Calculated properties

Calculations on Al migration by the vacancy mechanism in HfC in Fm-3m (on C's site, paired with a vacancy of C, rich limits set by the pure elements or spontaneous vacancies, ignoring other compounds) with RPBE on r2SCAN geometries (remark: the same calculation in r2SCAN missed its lab check; diffusion in real samples may be far faster) yield a diffusion activation energy at the equilibrium vacancy concentration under Hf-rich conditions of 2.63 eV and a diffusion activation energy at the equilibrium vacancy concentration under C-rich conditions of 3.75 eV. With optB86b-vdW on r2SCAN geometries, we obtain for Be migration by the vacancy mechanism in NiAl in Pm-3m (on Ni's site, paired with a vacancy of Ni, rich limits set by the pure elements or spontaneous vacancies, ignoring other compounds) (remark: the same calculation in r2SCAN missed its lab check; an upper bound; diffusion in real samples may be far faster) a diffusion activation energy at the equilibrium vacancy concentration under Ni-rich conditions of 3.33 eV and a diffusion activation energy at the equilibrium vacancy concentration under Al-rich conditions of 2.27 eV. With r2SCAN, we obtain for Ge migration by the vacancy mechanism in Ti2AlN in P63/mmc (on Al's site, paired with a vacancy of Al) (remark: this method missed its lab check; diffusion in real samples may be far faster) an activation energy of diffusion with equilibrium vacancies, referenced to bulk Al of 3.88 eV. With RPBE on r2SCAN geometries, we obtain for Al diffusion via vacancies in niobium disilicide in P6_222 (on Si's site, paired with a vacancy of Si, rich limits set by the pure elements or spontaneous vacancies, ignoring other compounds) (remark: the same calculation in r2SCAN missed its lab check; diffusion in real samples may be far faster) a diffusion activation energy at the equilibrium vacancy concentration under Nb-rich conditions of 2.26 eV and a diffusion activation energy at the equilibrium vacancy concentration under Si-rich conditions of 3.05 eV. Calculations on Ir migration by the vacancy mechanism in HfN in Fm-3m (on N's site, paired with a vacancy of N, rich limits set by the pure elements or spontaneous vacancies, ignoring other compounds) with r2SCAN (remark: this method missed its lab check; diffusion in real samples may be far faster) yield a diffusion activation energy at the equilibrium vacancy concentration under Hf-rich conditions of 3.21 eV and a diffusion activation energy at the equilibrium vacancy concentration under N-rich conditions of 4.10 eV. With RPBE on r2SCAN geometries, we obtain for Os diffusion via vacancies in Nb4N3 in I4/mmm (on Nb's site, paired with a vacancy of Nb, rich limits set by the pure elements or spontaneous vacancies, ignoring other compounds) (remark: the same calculation in r2SCAN missed its lab check; diffusion in real samples may be far faster) a diffusion activation energy at the equilibrium vacancy concentration under Nb-rich conditions of 4.27 eV and a diffusion activation energy at the equilibrium vacancy concentration under N-rich conditions of 2.90 eV. Calculations on Be diffusion via vacancies in tantalum(III) nitride in P-6m2 (on Ta's site, paired with a vacancy of Ta, rich limits set by the pure elements or spontaneous vacancies, ignoring other compounds) with RPBE on r2SCAN geometries (remark: the same calculation in r2SCAN missed its lab check; a structure wasn't relaxed in its final electronic state; diffusion in real samples may be far faster) yield a diffusion activation energy at the equilibrium vacancy concentration under Ta-rich conditions of 4.42 eV and a diffusion activation energy at the equilibrium vacancy concentration under N-rich conditions of 2.53 eV. With optB86b-vdW on r2SCAN geometries, we obtain for Os migration by the vacancy mechanism in Mo3Al in Pm-3n (on Mo's site, paired with a vacancy of Mo, rich limits set by the pure elements or spontaneous vacancies, ignoring other compounds) (remark: the same calculation in r2SCAN missed its lab check; an upper bound; diffusion in real samples may be far faster) a diffusion activation energy at the equilibrium vacancy concentration under Mo-rich conditions of 6.20 eV and a diffusion activation energy at the equilibrium vacancy concentration under Al-rich conditions of 5.90 eV.